Calculated properties

## ScRhF6 (R-3), F vacancy, in the growth that favours it most
r²SCAN with HSE06 band edges results
formation energy with Fermi level in mid gap: 1.99 eV

## V2Se3(20-1) slab (C2/m, monoclinic), Se termination above Se and Se
r²SCAN+rVV10 results
outer atoms move out from slab middle (Se): 0.01 Å

## LaV0.25Pd0.75O3 (P21/c, monoclinic), chemically disordered alloy
HSE06 results
remark: The cell didn't keep the structure that is given, since it was strained by 6%, so its values are those of a distorted form
calculated band gap: 1.38 eV

## Mg2Mo3O8 (P63mc), Li on Mg's site, site 2b at 1/3 2/3 0
r²SCAN with HSE06 band edges results
remark: further charges may be stable
unpaired electrons (charge 0): 1
unpaired electrons (charge -1): 0.00

## diamond-cubic Ge (Fd-3m), C on Ge's site next to In on Ge's site
HSE06 results
remark: shallow levels aren't counted
only stable charge: -1 e

## BiInO2(0001) slab (P63/mmc, hexagonal), O termination above In
r2SCAN results
work function: 7.64 eV

## alpha-TeO2 (P41212), Nb on Te's site
DD-RSH-CAM results
emission width at 300 K (hole capture at charge 0): 0.81 eV

## SrMg4Ge2(100) slab (P42/mnm, tetragonal), Mg termination above Mg and Ge and, on the other side, Sr termination above Mg
r2SCAN results
mean surface energy: 0.92 J/m²
mean tensile surface stress averaged over directions: 0.4 N/m

## Cu2O(021) slab (Cmcm, orthorhombic), a half layer of Cu termination above Cu and O
r2SCAN results
surface energy: 0.40 J/m²

## Al7BN8 (Cm, monoclinic), P_i center
r²SCAN with HSE06 band edges results
zero phonon line (hole capture at charge 0): 3.03 eV
relaxation energy (hole capture at charge 0): 1.40 eV
mean phonon energy (hole capture at charge 0): 60 meV
lower bound on the Huang Rhys factor (hole capture at charge 0): 23.5
classical barrier to nonradiative capture (hole capture at charge 0): 0.47 eV
emission peak if radiative (hole capture at charge 0): 1.63 eV

## RbNiBr3 (P63/mmc), (21-30) surface, ending in half a plane of Ni over 2 Br
r²SCAN+U+rVV10 results
moment within spheres of topmost atoms (Ni): 1.61 μB

## La2YRhO6 (P21/c), interstitial H, in the growth that favours it most
r²SCAN with HSE06 band edges results
remark: further charges may be stable
formation energy with Fermi level at valence band top (charge +1): 0.01 eV
formation energy with Fermi level at valence band top (charge 0): 2.34 eV
formation energy with Fermi level at valence band top (charge -1): 4.55 eV

## BaSrLaBiO6(001) slab (P-1, triclinic), O termination above BaSr, O and 2 O, from the bulk band edges
r2SCAN results
electron affinity: 1.84 eV

## Fe2MnGa(100) slab (P4/mmm, tetragonal), FeGa termination above FeMn
r2SCAN results
work function: 4.45 eV

## ZnSe, N interstitial migration, zinc-blende, singly positive, unpaired electrons: 2
HSE06 results
remark: If the spin changes on the way, to 0 unpaired electrons, the barrier in r2SCAN could be as low as 0.99 eV; If the spin changes on the way, to 0 unpaired electrons, the barrier in HSE06 could be as low as 1.06 eV; In r2SCAN, in the smaller cell, this record's own spin lies at only 0.99 eV at the highest saddle of the path with 0 unpaired electrons; this method missed its lab check
migration barrier (in all three dimensions): 1.35 eV

## KLiWO4·H2O (Pbca), neutral W vacancy, W-rich
r2SCAN results
defect formation energy: 12.48 eV

## Mg2NiTa2O8(001) slab (C2/c, monoclinic), a half layer of O termination above O, a half layer of O and O
r²SCAN+U results
empty surface states below conduction bottom: 0.60 eV
tensile surface stress averaged over directions: 2.5 N/m

## Pb4(CO3)Cl6·H2O (P21/m, monoclinic), neutral V_Pb center, in the lead-rich limit, 2e position at fractional coordinates 0.25, 0.25, 0.99
r²SCAN+rVV10 results
defect formation energy: 5.10 eV

## monoclinic ZrO2, V_O–Mg_Zr pair
r2SCAN results
lowest energy found relative to the nearest pair (charge 0, 3.61 Å apart): 0.90 eV
lowest energy found relative to the nearest pair (charge 0, 3.75 Å apart): 1.01 eV
lowest energy found relative to the nearest pair (charge 0, 3.96 Å apart): 0.90 eV
lowest energy found relative to the nearest pair (charge 0, 4.31 Å apart): 0.92 eV
lowest energy found relative to the nearest pair (charge 0, 4.57 Å apart): 0.93 eV
lowest energy found relative to the nearest pair (charge 0, 4.81 Å apart): 0.91 eV

## Ba3Ga10GeO20(110) slab (C2/m, monoclinic), O termination above BaGa2O2 and, on the other side, O termination above Ga and O
r2SCAN results
mean surface energy: 1.45 J/m²
filled surface states above valence top: 0.79 eV
mean tensile surface stress averaged over directions: -0.2 N/m

## TaRuAs (F-43m, cubic), V_As center
DD-RSH-CAM results
transition level above valence band (+1/0): 0.63 eV
transition level below conduction band (+1/0): 0.49 eV
transition level above valence band (0/-1): 0.74 eV
transition level below conduction band (0/-1): 0.38 eV
transition level above valence band (-1/-2): 0.94 eV
transition level below conduction band (-1/-2): 0.17 eV

## BaMg2InSn(100) slab (P4/nmm, tetragonal), BaMg2InSn termination above BaMg2InSn
r2SCAN results
work function: 3.50 eV

## LaBiCu2O2Se2 (P4mm, tetragonal), Mg_Cu center
HSE06 results
transition level above valence band (+1/0): 1.01 eV
transition level below conduction band (+1/0): 0.00 eV

## Na6CoSe4(11-20) slab (P63mc, hexagonal), Na (out of NaSe) termination above Se (out of NaSe) and Na
r2SCAN results
calculated gap at face: 1.75 eV

## BaS2 (C2/c, monoclinic), P_S center, under the most favorable growth conditions for the defect
r²SCAN+rVV10 with HSE06 band edges results
formation energy with Fermi level in mid gap: 3.25 eV

## TbPtSb (F-43m, cubic), V_Sb center
r²SCAN with HSE06 band edges results
remark: further charges may be stable; 4f levels left out
transition level above valence band (+1/0): 0.18 eV
transition level below conduction band (+1/0): 0.63 eV

## alpha-Al2O3 (R-3c), Ge on Al's site next to interstitial O
HSE06 results
metastable transition level above valence band (-2/-3): 6.01 eV
metastable transition level below conduction band (-2/-3): 2.10 eV

## MAB phase Mn2AlB2(110) slab, Mn termination above B
r2SCAN results
outer atoms move out from slab middle (Mn): 0.07 Å

## BaZr2F10 (C2/c, monoclinic), V_F center, 8f (0.15, 0.21, 0.07), growth conditions giving the lowest defect formation energy
r²SCAN with HSE06 band edges results
formation energy with Fermi level in mid gap: -2.08 eV

## Ti5Si3(001) slab (I4/mcm, tetragonal), a half layer of Si termination above 2 Ti
r2SCAN results
tensile surface stress averaged over directions: 0.9 N/m

## thenardite-type Cd2SiO4(001) slab, 2 O termination above Cd2Si, from the bulk band edges
HSE06 results
ionization potential: 7.79 eV

## Ca2BiGaO6 (P21/c, monoclinic), Ga_Ca center, Δμ from equilibrium with the host's decomposition products
r²SCAN with HSE06 band edges results
remark: further charges may be stable
formation energy with Fermi level at valence band top (charge +1): -0.33 eV
formation energy with Fermi level at valence band top (charge -1): 5.11 eV